Computed values

| Compound | Symmetry | Method | Atomization energy per unit volume calculated with AFQMC [eV/Å³] |
|---|---|---|---|
| BeCN2 | Pnma | derived from r2SCAN and from AFQMC on cohesion (with the RPA's size correction) | 0.737 |
| CaYAlO4 | I4mm, tetragonal | derived from r2SCAN and from AFQMC on cohesion (with the RPA's size correction) | 0.580 |
| YSc5N6 | C2/m, monoclinic | derived from r2SCAN and from AFQMC on cohesion (with the RPA's size correction) | 0.546 |
| MgB2O4 | C2/c, monoclinic | derived from r2SCAN and from AFQMC on cohesion (with the RPA's size correction) | 0.807 |